formula; space group; system; method; remark; result
amorphous InGaZnO_x (In/Ga/Zn molar ratio 5/1/6); -; "Zn atom (bonded to 5 O; 2.97 Å from the defect) at an O vacancy holding one H (charge +1; as H on metal; the missing O was bonded to 2 In and 2 Zn; nearest metals Zn at 2.0 Å, In at 2.3 Å, Zn at 2.4 Å, In at 2.5 Å and Zn at 2.9 Å)"; HSE06 on r²SCAN geometries; "such values missed their lab check; a learned potential made the glass"; ⁶⁷Zn quadrupole coupling C_Q (eQV_zz/h) -19.3 MHz
Mn at the coincidence interface of Ir(111) with O-terminated α-quartz SiO2(0001); -; substituting for Ir 3.2 Å from the interface plane, one solute atom per 0.83 nm², matched at 13:4 surface cells, rotated by 13.9°, SiO2 strained by -0.4% and -0.4%; DFT-r2SCAN; "not checked against measurements; an idealized interface, with no sites tried inside the SiO2; the partner has distorted; a lower, rearranged form isn't counted"; ΔE_seg (bulk Ir substitutional reference, negative = exothermic segregation) -0.49 eV
pristine am-InGaZnO4 surface; -; Cl atom (bonded to Ga of the surface) of reacted BCl3 (split into BCl2 (on O and Zn) and Cl (on Ga)), coverage 0.86 per nm²; r²SCAN ΔSCF on r²SCAN+rVV10 geometries; "its lab check passed, but had no case like this; one small patch, and a learned potential made the glass; other products may be lower"; Cl 2p3/2 XPS peak position on a binding-energy scale zeroed at the adsorbate-free surface's vacuum level and calibrated with one measured line 204.75 eV
Pca2₁ Hf0.5Zr0.5O2 with 6.25% Ge on the cation sites; -; clamped to the polar phase's (111) plane at 0% biaxial strain, in its own lowest orientation, one quasi-random Hf15Zr15Ge2O64 cell; r²SCAN+rVV10; -; "mean Bader net atomic charge on germanium 2.52 e; mean Bader net atomic charge on hafnium 2.73 e; mean Bader net atomic charge on zirconium 2.69 e; mean Bader net atomic charge on oxygen -1.35 e"
YNiSn; Pnma; r2SCAN structure, axes b < a < c; PBEsol + Boltzmann transport with a constant mean free path; not checked against measurements; "transverse orbital magnetoresistance Δρ/ρ at Bλ = 100 T nm (averaged over three axes) 2.4 %; transverse orbital magnetoresistance Δρ/ρ at Bλ = 1000 T nm (averaged over three axes) 49 %; ordinary (orbital) longitudinal magnetoresistance averaged over three axes at a field–mean-free-path product of 100 T nm 1.4 %; ordinary (orbital) longitudinal magnetoresistance averaged over three axes at a field–mean-free-path product of 1000 T nm 25 %"
aqueous oxidation of the Si-Si bond of SiH(OH)-SiH2 in the ring SiH(OH)(SiH2)3 (a cluster model of amorphous silicon) by peracetic acid; -; 3 further explicit waters, etchant at 1 mol/L, multistep oxidation; r²SCAN-D4/SMD//B3LYP-D4; "this method missed its lab check; in ωB97M-V/SMD it lies below a neighboring minimum, so is no barrier from that side"; G(TS1) − G(separated reactants) for Si–O bond formation with H transfer at 25 °C 46.9 kJ/mol
dissociative electron capture by RhO to give Rh + O⁻ in the gas phase; -; -; B2GP-PLYP-D3(BJ)//ωB97X-D3(BJ); "not checked against measurements; a ground state's spin is unsure; an atom's spin-orbit lowering may be too small"; thermodynamic threshold (T = 0 K) 2.89 eV
Si2N2O; Cmc2_1; N vacancy defect neighboring substitutional F on the O site, charge +1, spin 1/2, about C1 symmetry, nucleus: F with 1 Si at 1.66 Å, part of the defect, 3.23 Å from the atom with the most spin; DFT-HSE06; "this charge is never the stable one; in a test radical the isotropic part was over 25% off the all-electron value"; "isotropic part of the fluorine-19 hyperfine coupling 120 MHz; anisotropic hf coupling A_aniso of ¹⁹F (A∥ = A_iso + 2A_aniso) 16.5 MHz"
AgCa; Cmcm; (011) top surface, current along [100], single crystal with fully diffuse surfaces; r²SCAN + a Boltzmann size-effect model; "not checked against measurements; its bulk resistivity comes from a calculation that missed its lab check"; "resistivity at 295 K for a film thickness of 5 nm 27.1 μΩ cm; resistivity at 295 K for a film thickness of 10 nm 21.2 μΩ cm; resistivity at 295 K for a film thickness of 20 nm 18.0 μΩ cm"
TiO2 in the rutile structure; -; (110) film clamped to the lattice of IrO2, space group Cmm2, the ideal rutile cell's axes a ≤ b; r²SCAN+rVV10; "not checked against measurements; the cell is polar, so this may be a frozen ferroelectric's response; undoped rutile TiO2 comes out much too soft"; ionic polarisation using formal charges 41.6 μC/cm2
methylated amorphous SiO2 (a model of SiOCH), with 2.8 Si-CH3 and 1.4 OH per nm²; -; full inhibitor layer of CF3COOH (bound by CF3COOH + OH* → C2O2F3* + H2O), 1.45 nm² cell, 0.7 molecules per nm²; r²SCAN+rVV10; "another form might fill its gaps; one patch of a glass that a learned potential made; the slab may have a lower form; this layer may not form"; "surface coverage θ from the molecules' van der Waals radii 0.14; maximum pinhole diameter 12.0 angstrom; mean molecular height above the surface, measured to the topmost atom 2.3 angstrom"
splitting of adsorbed OH into hydrogen and oxygen adatoms on the ruthenium/silicon-terminated (110) face of RuSi with the CsCl crystal structure; -; -; r²SCAN+rVV10//rev-vdW-DF2; not checked against measurements; energy of reaction with all species adsorbed separately -0.17 eV
CdRh2La2; P4/mbm; r2SCAN structure; LAK + Boltzmann transport with a constant mean free path; not checked against measurements; "transverse orbital magnetoresistance Δρ/ρ at Bλ = 100 T nm (averaged over three axes) 2.3 %; transverse orbital magnetoresistance Δρ/ρ at Bλ = 1000 T nm (averaged over three axes) 47 %; ordinary (orbital) longitudinal magnetoresistance averaged over three axes at a field–mean-free-path product of 100 T nm 1.1 %; ordinary (orbital) longitudinal magnetoresistance averaged over three axes at a field–mean-free-path product of 1000 T nm 25 %"
gas-phase reaction SiH3OCH3 → SiHOCH3 + H2; -; -; transition-state theory on ωB97M(2)//PBE0-D3(BJ) with Lindemann falloff; the same calculation in ωB97M-V missed its lab check on main-group rates; base-10 logarithm of the reaction rate constant in s⁻¹ at 300 °C in N2 at 100 Pa -11.7
appearance of Cl⁺ from gaseous LuCl2 under electron impact (co-products: LuCl + 2 e⁻); -; -; ωB97M-V//ωB97X-D3(BJ); not checked against measurements; thermodynamic threshold (T = 0 K) 17.32 eV
the reaction BHOH* → BOH* + H* on Mo(321); -; -; r²SCAN+rVV10//rev-vdW-DF2; not checked against measurements; energy of reaction with all species adsorbed separately -0.36 eV
O-site-doped ZnO (P63mc, [I]/([I]+[O]) = 6.25%, N_I = 2.6×10²¹ cm⁻³); -; periodic array of neutral dopants, at the undoped r2SCAN lattice, no spin-orbit coupling; DFT-r2SCAN; the same calculation in HSE06 missed its lab check; calculated bandgap shift upon doping, measured between the host-like band edges -0.137 eV
Mg2BaGe2; I4/mmm; r2SCAN structure; HSE06 + Boltzmann transport with a constant mean free path; "the same calculation in r2SCAN missed its lab check; the mean Hall coefficient's sign depends on the scattering that is assumed"; "1/(e·abs(mean RH)) at 295 K 5.41 ×10²² cm⁻³; μH(295 K) per nm of mean free path 0.163 cm² V⁻¹ s⁻¹"
La2O3; P-3m1; A-type structure, in tension along [0001], other stresses relaxed; DFT-r2SCAN; -; "bond distance r_La–O (bond with the largest elongation, ε_tensile = 0%) 2.449 angstrom; bond distance r_La–O (bond with the largest elongation, ε_tensile = 1%) 2.464 angstrom; bond distance r_La–O (bond with the largest elongation, ε_tensile = 2.5%) 2.488 angstrom; bond distance r_La–O (bond with the largest elongation, ε_tensile = 5%) 2.535 angstrom; bond distance r_La–O (bond with the largest elongation, ε_tensile = 7.5%) 2.590 angstrom; bond distance r_La–O (bond with the largest elongation, ε_tensile = 10%) 2.663 angstrom"
bcc W; -; He(i) diffusion, path: the lowest for long-range travel; DFT-r2SCAN; -; barrier height for migration 0.08 eV
amorphous InGaZnO_x (In/Ga/Zn molar ratio 1/1/4); -; "H atom (neighbours Zn at 1.66 Å (which has 3 O), Zn at 1.77 Å (3 O); nearest O at 2.65 and 2.78 Å) at an O vacancy holding two H (charge 0; as two H on metals; the missing O was bonded to 4 Zn; nearest metals Zn at 1.9 Å, Zn at 2.0 Å, Zn at 2.1 Å, Zn at 2.1 Å and Zn at 3.7 Å)"; HSE06 on r²SCAN geometries; "such values missed their lab check, which had only other elements; a learned potential made the glass; includes a lasting rearrangement of the glass"; "C_Q(²H) 0.053 MHz; electric field gradient asymmetry parameter 0.47"
cleavage of chlorine from surface-bound SiBrCl3, with SiBrCl2 and Cl both staying adsorbed, on C54-TiSi2(111) terminated by silicon; -; -; RPBE//rev-vdW-DF2; not checked against measurements; energy of reaction with all species adsorbed separately -0.32 eV
a-InZnO (In:Zn = 1:2); -; "In atom (with a share of the trapped electrons; neighbours O at 2.17, 2.19, 2.28, 2.28 and 2.41 Å; nearest metal Zn at 2.83 Å; 2.04 Å from the defect) at an O vacancy (charge 0; the missing O was bonded to 2 In and 3 Zn; nearest metals Zn at 2.0 Å, In at 2.0 Å, Zn at 2.1 Å, In at 2.2 Å and Zn at 2.5 Å)"; DFT-r2SCAN; "such values missed their lab check, which had only other elements; a learned potential made the glass; it may ionize in a larger cell"; "¹¹⁵In quadrupolar coupling constant C_Q -190 MHz; electric field gradient asymmetry parameter 0.83"
bare NiSi(010), in the setting Pnma, whose b is the shortest axis; -; N atom (bonded to 2 Si and 2 Ni of the surface) of reacted NO (split into N (on Ni and Si) and O (on Si)), coverage 0.89 per nm²; r²SCAN on r²SCAN+rVV10 geometries; "the thin slab distorts; the surface is metastable, as it has a lower form; other products may be lower"; "atoms-in-molecules (AIM) charge on N in the ground state -1.94 e; N Bader charge (core-hole state, incl. hole charge) -1.60 e; number of electrons gained by the adsorbate on core-hole formation from Bader analysis, which overestimates the charge transfer 0.67"
hydroxylated (0001) surface of α-Al2O3 with a bridging OH density of 15.3 nm⁻²; -; reaction O-H* + Zr(NMe2)4 → O-Zr(NMe2)3* + HNMe2 (first ligand exchange), 1.37 nm² cell; r²SCAN+rVV10; -; bond distance of the new Zr-O bond in the product state 2.07 angstrom
a-Si3N4 slab terminated by NH2 (4.3 nm⁻²) and NH (4.3 nm⁻²); -; "reaction [C5H9O2]* + HfCl4 → Cl* + [C5H9O2]HfCl3 at a full inhibitor layer of pivalic acid (bound by tBuCOOH + NH2* → C5H9O2* + NH3; 3.4 per nm²), 1.16 nm² cell, gas at 10 Pa"; transition-state theory on r²SCAN+rVV10; "not checked against measurements; from a constrained structure, not a true saddle; its edge-sharing tetrahedra may be unusually reactive; one patch of a glass that a learned potential made; the final products' energy is unknown; the slab has a lower form; with estimated vibrations"; "log10(r_net / s⁻¹) per site at 150 °C, competing reactions neglected -42.2; log10(r_net / s⁻¹) per site at 250 °C, competing reactions neglected -34.5; log10(r_net / s⁻¹) per site at 350 °C, competing reactions neglected -29.2"
amorphous In-Zn oxide (In:Zn = 1:5); -; "O atom (bonded to 1 In and 3 Zn; 3.26 Å from the defect) at an O vacancy (charge 0; the missing O was bonded to 1 In and 4 Zn; nearest metals Zn at 1.7 Å, Zn at 1.7 Å, In at 2.3 Å, Zn at 2.3 Å and Zn at 2.4 Å)"; HSE06 on r²SCAN geometries; "such values missed their lab check; a learned potential made the glass; it may ionize in a larger cell"; nuclear quadrupole coupling constant C_Q of ¹⁷O 2.28 MHz
h-BN; P6_3/mmc; Co in an interstitial position; DD-RSH-CAM; "a lower state may be missing; this method missed its lab check on levels"; emission FWHM at 300 K for electron capture in charge state +2 0.56 eV
Os; P63/mmc; free-standing 0.65 nm thick (0001) film, 3 atomic layers, 300 K, current along [11-20]; PBEsol + non-self-consistent spin-orbit coupling on rescaled r²SCAN geometries; not checked against measurements; "ballistic conductance per unit width 12.0 G₀/nm; conductance per unit cross-section in the ballistic limit 1.44 ×10¹⁵ S/m²; ballistic conductance per area normalized to the bulk value 1.28; σ/σ_bulk (same constant τ) 1.10"
wurtzite AlN co-doped with Ca (8.33% of cation sites) and Si (8.33% of cation sites); -; (0001) film at +2% biaxial strain, one quasi-random Al40Ca4Si4N48 cell, uniform polarization reversal through the layered hexagonal structure; DFT-PBEsol; not checked against measurements; "barrier height for polarization switching 276.7 meV per formula unit; energy of the polarization-reversed state with respect to the starting state, for a fixed dopant arrangement 2.6 meV per formula unit; spontaneous polarisation along c, taken as half the switched charge 122.0 μC/cm2"
SiO2/Si(001) stack; -; "O atom (bonded to 2 Si at 1.61 to 1.62 Å with an angle of 131°; 3.4 Å from the defect's centre; 1.4 Å into the amorphous SiO2 from the interface) at a Si dangling bond (backed by three Si, a model of the Pb1 centre) (charge 0; spin moment 1 μB; 0.7 Å into the Si from the interface) in a stack"; PBEsol ΔSCF on HSE06 geometries; "atoms' shifts narrowly missed their lab check; one small model of the interface; the mean of any spin-split line"; XPS binding-energy shift of O 1s from the same atom's defect-free value -0.04 eV
H interstitial in amorphous In-Ga-Zn-O (In:Ga:Zn = 3:2:1); -; 174-atom sample no. 5; r²SCAN + transition-state theory; "a learned potential made the glass; the activation energy is too high, to judge by measurements"; "activation energy of the defect diffusion coefficient, charge +1, 100–400 °C 0.95 eV; log D0 (base 10, D0 in cm²/s) from the Arrhenius relation D = D0 exp(-Ea/kT), q = +1, 100 to 400 °C -2.3"